Simulation summary

| Compound | System | Theory | Remark | Result |
|---|---|---|---|---|
| gaseous BH2(NH3) | name: amminedihydridoboron | CCSD(T)//ωB97X-D3(BJ) | not checked against measurements | vertical IE 6.10 eV; ionization energy (adiabatic) 5.61 eV; adiabatic electron affinity for forming the anion as weakly bound fragments 1.54 eV; E(neutral) − E(anion) at the optimised anion geometry (weakly bound fragments) 1.48 eV |
| gaseous GeH3(NHtBu) | name: (tert-butylamino)germane | B2GP-PLYP-D3(BJ)//ωB97X-D3(BJ) | not checked against measurements | vertical IE 8.56 eV; ionization energy (adiabatic) 7.97 eV |
| gaseous Nb(NtBu)Br3 | name: tribromo(tert-butylimido)niobium | ωB97M-V//ωB97X-D3(BJ) | not checked against measurements | vertical IE 9.72 eV; ionization energy (adiabatic) 9.26 eV; vertical first electron affinity 1.47 eV; adiabatic electron affinity 2.01 eV; vertical detachment energy of the anion 2.40 eV |
| gaseous RuMe(CO)2 | name: dicarbonyl(methyl)ruthenium | ωB97M-V//ωB97X-D3(BJ) | not checked against measurements | vertical IE 8.64 eV; ionization energy (adiabatic) 7.14 eV; vertical detachment energy of the anion 2.10 eV |
| gaseous ZrH2Cl | name: chlorodihydridozirconium | r2SCAN-D4//ωB97X-D3(BJ) | not checked against measurements; a structure keeps a stray imaginary mode | vertical IE 7.89 eV; ionization energy (adiabatic) 7.48 eV; vertical first electron affinity 0.96 eV |
| gaseous SrI2 | name: strontium diiodide | r2SCAN-D4//ωB97X-D3(BJ) | not checked against measurements | vertical IE 8.38 eV; IE_ad (rearranged cation structure) 8.02 eV; adiabatic electron affinity 1.30 eV |
| gaseous MoEtCl | name: chloro(ethyl)molybdenum | CCSD(T)//ωB97X-D3(BJ) | not checked against measurements | vertical IE 7.93 eV; ionization energy (adiabatic) 7.74 eV; adiabatic EA with rearrangement of the anion 1.13 eV; anion vertical detachment energy (after anion rearrangement) 2.51 eV |
| gaseous V(SiH3)Cl3 | name: trichloro(silyl)vanadium | CCSD(T)//ωB97X-D3(BJ) | not checked against measurements; a large triples correction | vertical IE 8.62 eV |
| gaseous Ge(OH)2 | name: dihydroxogermanium | CCSD(T)//ωB97X-D3(BJ) | not checked against measurements | vertical IE 10.36 eV; ionization energy (adiabatic) 9.78 eV; adiabatic electron affinity 0.05 eV; vertical detachment energy of the anion 0.54 eV |
| gaseous CrMe | name: methylchromium | B2GP-PLYP-D3(BJ)//ωB97X-D3(BJ) | not checked against measurements | vertical IE 7.27 eV; ionization energy (adiabatic) 7.23 eV |
| gaseous GaCl2Br | name: bromodichlorogallium | PBE0-D3(BJ)//ωB97X-D3(BJ) | - | vertical IE 11.02 eV |
| gaseous InMe(CF3) | name: methyl(trifluoromethyl)indium | CCSD(T)//ωB97X-D3(BJ) | not checked against measurements | vertical IE 7.84 eV; ionization energy (adiabatic) 6.80 eV; vertical first electron affinity 1.64 eV; adiabatic electron affinity 2.16 eV; vertical detachment energy of the anion 2.48 eV |